## LaRuBiO6 in P312
MACE-MPA-0 (machine-learned potential) results
lowest zone-center optical phonon frequency (negative if imaginary): 59.30 cm⁻¹

## Cd2Zn2SeS3 in C2
Stillinger-Weber (force field) results
lowest zone-center optical phonon frequency (negative if imaginary): 126.2 cm⁻¹

## zircon-type YVO4
DFT-PBEsol results
lowest zone-center optical phonon frequency (negative if imaginary): 88.90 cm⁻¹
mean clamped-ion dielectric constant: 4.302
n∞ (orientational average): 2.074
birefringence (ne − no): 0.209
expt.: refractive index = 1.98 (zircon type, at 589 nm, synthetic), size of the birefringence = 0.23 (tetragonal, single crystal, at 589 nm)

## V2Ni in P-3m1
DFT-HSE06 results
lowest zone-center optical phonon frequency (negative if imaginary): 92.09 cm⁻¹

## Ti6Al3C2N in Cm, under biaxial strain of +2.4% in the (010) plane, other dimensions fixed
DFT-PBEsol results
lowest zone-center optical phonon frequency (negative if imaginary): 151.6 cm⁻¹

## Cs3La3S3Te2Se in Cm
HISS results
lowest zone-center optical phonon frequency (negative if imaginary): 42.70 cm⁻¹

## KRbAuBr3Cl in Pm
DFT-HSE06 results
lowest zone-center optical phonon frequency (negative if imaginary): 44.45 cm⁻¹

## Rh2CuAl4 in P4/mmm
PET-MAD-S 1.6 (machine-learned potential) results
lowest zone-center optical phonon frequency (negative if imaginary): 115.2 cm⁻¹

## Ti3CoIr2Al6 in Cmmm, at 10 gigapascals
DFT-r2SCAN results
lowest zone-center optical phonon frequency (negative if imaginary): 116.8 cm⁻¹

## AgGa3As2Se2 in P-4m2, (110) plane strained biaxially by +2.4%
DFT-HSE06 results
lowest zone-center optical phonon frequency (negative if imaginary): 35.76 cm⁻¹

## Zr3Zn2In in P4/mmm
DFT-HSE06 results
lowest zone-center optical phonon frequency (negative if imaginary): 74.40 cm⁻¹

## matlockite-type BaFCl in P4/nmm, +1.2% shear strain between [001] and [110]
vdW-DF-cx results
lowest zone-center optical phonon frequency (negative if imaginary): 81.25 cm⁻¹

## AcHgO6I in P312, (0001) plane strained biaxially by +1.5%
DFT-PBEsol results
lowest zone-center optical phonon frequency (negative if imaginary): 21.26 cm⁻¹
mean clamped-ion dielectric constant: 4.325
n∞ (orientational average): 2.080
birefringence (ne − no): -0.183

## AgInTe2 in I-42m
DFT-r2SCAN results
lowest zone-center optical phonon frequency (negative if imaginary): 33.31 cm⁻¹
mean clamped-ion dielectric constant: 7.683
n∞ (orientational average): 2.772
expt.: AgInTe2 (I-42d): electronic permittivity = 11.9 (298 K); AgInTe2 (chalcopyrite, I-42d): refractive index = 3.4

## Ca2AuZn3 in R-3m
PET-MAD-S 1.6 (machine-learned potential) results
lowest zone-center optical phonon frequency (negative if imaginary): 75.88 cm⁻¹

## Al2GaAs3 in R3, at the lattice parameters of Al2GaP3
DFT-r2SCAN results
lowest zone-center optical phonon frequency (negative if imaginary): 56.10 cm⁻¹
mean clamped-ion dielectric constant: 8.669
n∞ (orientational average): 2.944
birefringence (ne − no): 0.058